harmonic transition-state theory on rev-vdW-DF2 gives the reaction Ir(MeCp)(cod)* + O* → Ir(cyclo[CCH2CH2CHCHCH2CH2CH])(MeCp)* + OH* on Ir(111) (cod: 1,5-cyclooctadiene) (remark: this method missed its lab check on barriers; an adsorbate's ring lies on the surface, and has nearly left its metal; a lower path, on which other bonds change too, may exist) a log10 of the reverse rate constant in s⁻¹ at 300 °C, per site at unit coverages of -14.7.
harmonic transition-state theory on rev-vdW-DF2 gives the dissociation of adsorbed Ti(CH3CH(CH2)O) into adsorbed Ti and adsorbed CH3CH(CH2)O on Si/Ti-terminated Ti5Si3(0001) (remark: this method missed its lab check on barriers; the program warned about an electronic state; the barrier may be too low, as DFT didn't follow the whole path) a log10 of the reverse rate constant in s⁻¹ at 300 °C, per site at unit coverages of 4.7.
harmonic transition-state theory on rev-vdW-DF2 gives the dissociation of adsorbed SiH2I into adsorbed SiH2 and I on Mo(111) (remark: this method missed its lab check on barriers; no saddle, as the path falls straight to the products; a reactant or product has no intact minimum) a log10 of the reverse rate constant in s⁻¹ at 300 °C, per site at unit coverages of -4.0.
harmonic transition-state theory on RPBE//rev-vdW-DF2 predicts that the reaction SiH3CH3* → CH3* + SiH3* on Ni/Si-terminated NiSi(111) precovered with 1.7 CH2CHCH2 per nm² (1.16 nm² cell) has a log10 of the reverse rate constant in s⁻¹ at 300 °C, per site at unit coverages of -9.8 and a log10(reaction probability per collision from the gas) at 300 °C, site blocking by the layer ignored of -17.9.